Simulation summary

Formula	Symmetry	System	Functional	Remark	Result	lab value
the reaction CH2* → CH* + H* on Ru(0001)	-	-	r2SCAN+rVV10//rev-vdW-DF2	the same calculation in rev-vdW-DF2 missed its lab check	forward barrier E$_a$,fwd, referenced to the adsorbed reactant 0.06 eV	-
Ag on Ta's site in amorphous TaB2	-	mean over sites	RPBE on r2SCAN geometries	not checked against measurements; a learned potential made the glass; some hops end in hardly any well; sites were chosen for an easy hop of the host's atom	hopping barrier to a neighbouring vacant Ta site 0.36 eV	-
free pair of neutral phosphorus and calcium atoms	-	lowest electronic state found, spin-unrestricted	scalar-relativistic r2SCAN	-	total spin squared ⟨S²⟩ at an interatomic distance of 1 Å 0.75; total spin squared ⟨S²⟩ at an interatomic distance of 1.1 Å 0.75; total spin squared ⟨S²⟩ at an interatomic distance of 1.2 Å 0.75; total spin squared ⟨S²⟩ at an interatomic distance of 1.3 Å 0.75; total spin squared ⟨S²⟩ at an interatomic distance of 1.4 Å 0.75; total spin squared ⟨S²⟩ at an interatomic distance of 1.5 Å 0.75	-
LaMgCu2	P63/mmc	-	r2SCAN meta-GGA	-	a 4.550 Å; c 9.321 Å	a = 4.67, c = 8.873 Å (ZrPt2Al type)
bare TiN(100) vs. a-SiO$_2$, σ(OH) = 4.1 nm⁻²	-	initial uptake of (1-ethyl-1,4-cyclohexadiene)(ethylbenzene)ruthenium after the inhibitor ethanol (100 Pa; a layer with a one-molecule gap in each cell wherever it stays), precursor at 10 Pa	transition-state theory on optB88-vdW//r2SCAN+rVV10 (no better than guessing on published processes)	r2SCAN+rVV10 missed its lab check on sticking probabilities; first steps on ideal surfaces, not a film's selectivity; one patch of a glass that a learned potential made; the limits are for a further step that takes 1 s or no time; the reference surface relaxed to a lower form; the slab has a lower form; this approach missed its lab check on selectivity; uptake on SiO2 is rough; uptake on TiN(100) may be too low	lower limit of log10 of the uptake rate on TiN(100) over that on SiO$_2$ at 250 °C -36.1; lower limit of log10 of the uptake rate on TiN(100) over that on SiO$_2$ at 350 °C -31.1; upper bound on log10(r_TiN(100)/r_SiO$_2$) at 250 °C -31.6; upper bound on log10(r_TiN(100)/r_SiO$_2$) at 350 °C -25.3	-
amorphous HfO$_2$ film surface with an areal OH density of 6.7/nm²	-	methoxo(methyl)bis(methylcyclopentadienyl)hafnium adsorbed on a full inhibitor layer of butylphosphonic acid (bound by BuPO3H2 + OH* → PC4H10O3* + H2O; 3.3 per nm²), less one molecule per cell,, 1.19 nm² cell	transition-state theory on rev-vdW-DF2//r2SCAN+rVV10	not checked against measurements; one patch of a glass that a learned potential made; with estimated vibrations	Arrhenius activation energy of molecular desorption at 250 °C 1.04 eV; lg(k$_{des}$/s⁻¹), molecular desorption, T = 150 °C 6.4; lg(k$_{des}$/s⁻¹), molecular desorption, T = 250 °C 8.8; lg(k$_{des}$/s⁻¹), molecular desorption, T = 350 °C 10.4	-
am-Al$_2$O$_3$ with a surface OH concentration of 7.2 per nm²	-	surface O atom (bonded to H, and to C of the adsorbate; 0.2 Å below the adsorbate-free surface's top heavy atom) beside reacted CF2 (turned into CH2F2O (with H2O from the slab, with no bond to the surface)), coverage 0.90 per nm²	r2SCAN+rVV10	one small patch, and a learned potential made the glass; the surface is metastable, as it has a lower form; other products may be lower	d(O–H) 0.97 Å; interatomic distance of the O-C bond (substrate to adsorbate) 1.37 Å	-
polar orthorhombic (Pca21) Hf0.5Zr0.5O2	-	(011) film at +1% biaxial strain, one quasi-random Hf16Zr16O64 cell, single domain, axis 1 the long one and 3 along the polarization as counted from fluorite	DFT-LDA	not checked against measurements	stiffness matrix element C11 386 GPa; stiffness matrix element C22 391 GPa; stiffness matrix element C33 379 GPa; stiffness matrix element C23 128 GPa; stiffness matrix element C13 118 GPa; stiffness matrix element C12 152 GPa	-
Sc-doped zinc-blende GaN (25% of cations replaced)	-	stress-free, one quasi-random Ga36Sc12N48 cell	r2SCAN+rVV10	not checked against measurements	total energy difference with respect to the wurtzite phase 51.9 meV per formula unit	-
diffusion of the O vacancy along the Σ5 (210)[001] symmetric tilt grain boundary in rock-salt MgO	-	charge +2	r2SCAN meta-GGA	not checked against measurements; no finite-size charge correction	migration energy along [001] 1.36 eV; migration energy along [1$\bar{2}$0] 1.55 eV; migration barrier along the easiest direction, referenced to bulk -0.86 eV	-
gas-phase protolysis CoCp2 + N2H4 → Co(NH2NH)Cp + CpH	-	-	ωB97M-V//ωB97X-D3(BJ)	this method missed its lab check on transition metals' reaction enthalpies	enthalpy of reaction at 298 K 97.4 kJ mol⁻¹; Gibbs free energy change for the reaction at 100 °C and 1 bar 89.0 kJ mol⁻¹; Gibbs free energy change for the reaction at 200 °C and 1 bar 86.5 kJ mol⁻¹; Gibbs free energy change for the reaction at 300 °C and 1 bar 84.1 kJ mol⁻¹; Gibbs free energy change for the reaction at 400 °C and 1 bar 81.6 kJ mol⁻¹	-
wurtzite BeO	-	C$_\text{i}$ diffusion, path: the lowest for long-range travel, charge -2	r2SCAN meta-GGA	a rival form or path lies close; not checked against measurements	migration barrier at a hydrostatic volumetric strain of -1.5% 1.569 eV; migration barrier at a hydrostatic volumetric strain of +1.5% 1.531 eV; migration barrier E$_m$ (ε$_{biaxial}$ = -2%, (001) plane) 1.424 eV; migration energy at -1% strain under uniaxial stress along [100], most favorable orientation 1.485 eV; migration energy at +1% strain under uniaxial stress along [100], most favorable orientation 1.511 eV	-
gas-phase ion-pair formation e⁻ + AlMe2(OtBu) → AlMe(OtBu)⁺ + CH3⁻ + e⁻	-	-	ωB97M-V//ωB97X-D3(BJ)	not checked against measurements	thermodynamic energy threshold E$_{thr}$ at 0 K 9.64 eV	-
Si0.5Ge0.5(100)-(2×1), with one F on each dimer atom	-	etch step (*Si)2GeF2 + F(g) → (*Si)GeF3 + *Si• (F• breaking the Ge-Si back bond, from the Ge side; once the site has reacted with 1 F2), at a site where one Ge atom starts bonded to F at 1.72, F at 1.77, Si at 2.39, Si at 2.40 Å, 1.22 nm² cell	r2SCAN+rVV10	one random arrangement of the alloy; the etchant has already bound at the start; the saddle may be that of another motion	change in zero-point energy from the separated reactants to the transition state 0.02 eV	-
layered h-GaN (constrained to planar sheets)	-	stress-free	DFT (PBEsol)	-	lattice constant a 3.306 Å; lattice parameter c 4.731 Å	-
a shorted capacitor of polar (Pca21) Hf0.5Zr0.5O2 (001) between W(110) electrodes	-	8 cation planes thick, ordered alloy, at +2% biaxial strain, bcc W strained to fit the film, abrupt single-domain model, polarization counted from cubic fluorite, at the interface that the polarization points toward	r2SCAN+rVV10	not checked against measurements	d$_{int}$ (last cation plane of the film to first plane of the electrode) 2.54 Å; buckling of the interfacial electrode plane 0.34 Å; net charge of the nearer electrode half by Bader partitioning, normalised to interface area -0.03 e/nm²; mean QTAIM charge of the outermost O atoms in the film -1.26 e; max. height of film O above the film's terminating cation layer 0.89 Å	-
InGaZnO$_4$ in the amorphous phase	-	O atom (of a hydroxyl; neighbours Ga at 1.93 Å (which has 3 O), In at 2.62 Å (6 O); H at 0.992 Å; 0.99 Å from the defect) at interstitial H (charge -1; as a hydroxyl; nearest metals Ga at 2.2 Å, Zn at 2.3 Å, Ga at 2.7 Å, Ga at 2.7 Å and In at 3.0 Å)	r2SCAN meta-GGA	such values missed their lab check; a learned potential made the glass; metals trap two of the electrons, and in HSE06 such forms are almost never as stable as charge +1	C_Q(¹⁷O) 5.61 MHz; quadrupole asymmetry parameter η 0.56	-
fluorinated anatase TiO$_2$(101) at 10.3 F/nm²	-	reaction Ti* + 4 F* + 2 SiCl4(g) → Ti vacancy + TiF2Cl2(g) + 2 SiFCl3(g) at a top Ti atom (originally bonded to 4 O and 2 F), 1.16 nm² cell	HSE06-D3(BJ)//r2SCAN+rVV10	r2SCAN+rVV10 missed its lab check on which materials etch	net reaction energy per atom removed 3.12 eV	-
amorphous In-Ga-Zn-O (In:Ga:Zn = 2:1:1)	-	Ga atom (with a share of the trapped electrons; neighbours O at 1.84, 1.89 and 1.95 Å; nearest metal Zn at 2.37 Å; 2.61 Å from the defect) at an O vacancy holding one H (charge -1; as H on metal; the missing O was bonded to 3 In and 1 Ga; nearest metals In at 1.8 Å, In at 2.4 Å, Ga at 2.6 Å, In at 3.5 Å and In at 3.6 Å)	LAK on r2SCAN geometries	such values missed their lab check; a learned potential made the glass; it may ionize in a larger cell; metals trap two of the electrons, and in HSE06 such forms are almost never as stable as charge +1; includes a lasting rearrangement of the glass	C_Q(⁷¹Ga) -23.2 MHz; quadrupole asymmetry parameter η 0.42	-
free pair of neutral helium and rhodium atoms	-	lowest electronic state found, relative to the separate atoms	scalar-relativistic MP2	not checked against measurements; less sure, as one determinant describes the pair poorly	pair interaction energy at an interatomic distance of 1.3 Å 2.530 eV	-
gaseous AsCl2(SH)⁺	-	doublet, cation of: dichloro(sulfanyl)arsine	ωB97X-D3(BJ)	-	net atomic charge of arsenic in the Hirshfeld scheme 0.51 e; algebraically smallest Hirshfeld charge of an individual chlorine atom 0.09 e; most positive Hirshfeld charge on a single Cl atom 0.10 e; Hirshfeld (stockholder) charge of the sulphanyl (SH) ligand 0.30 e; Hirshfeld spin on As 0.42; lowest spin population on an individual chlorine atom from Hirshfeld analysis 0.13	-
LuRe2	P63/mmc	r2SCAN structure	r2SCAN with spin–orbit coupling	-	ballistic conductance per unit area across the (0001) plane 0.515 ×10¹⁵ S/m²; ballistic conductance per unit area across the (10$\bar{1}$0) plane 0.477 ×10¹⁵ S/m²; ballistic conductance per unit area across the (11$\bar{2}$0) plane 0.489 ×10¹⁵ S/m²; ballistic conductance per unit area across the (10$\bar{1}$1) plane 0.514 ×10¹⁵ S/m²	-
MoCl/Mo$_3$Si(110) (Si-terminated)	-	-	rev-vdW-DF2	-	net charge of the adsorbed species by Bader analysis 0.05 e; Δφ on adsorption at 1.35 nm² per adsorbate 0.42 eV; maximum harmonic vibrational wavenumber of the adsorbate 376 cm⁻¹	-
amorphous In-Ga-Zn-O (In:Ga:Zn = 2:1:2)	-	Zn atom (bonded to 4 O at 1.94 to 2.08 Å) (the lower in coupling of 2 such), defect-free, quenched sample 1	HSE06 on r2SCAN geometries	such values missed their lab check; a learned potential made the glass	⁶⁷Zn NMR quadrupolar coupling parameter C_Q 17.5 MHz	-